{"compound": "amorphous InGaZnO_x (In/Ga/Zn molar ratio 3/1/1)", "system": "O atom (bonded to 2 In and 1 Ga; 2.86 Å from the defect) at interstitial H (charge -1; as a hydroxyl; nearest metals In at 2.4 Å, In at 2.7 Å, In at 2.7 Å, In at 3.0 Å and Ga at 3.2 Å)", "method": "r2SCAN", "remark": "not checked against measurements; a learned potential made the glass; the structure isn't a minimum in HSE06; it may ionize in a larger cell; metals trap two of the electrons, and in HSE06 such forms are almost never as stable as charge +1; without the cell's charged background, about 0.2 eV higher per unit of positive charge; with the core hole its sign may differ", "initial-state O 1s binding-energy shift (relative to its element's mean in the defect-free film) [eV]": 0.03, "initial-state O 1s binding-energy shift (relative to the same atom without the defect) [eV]": 0.07}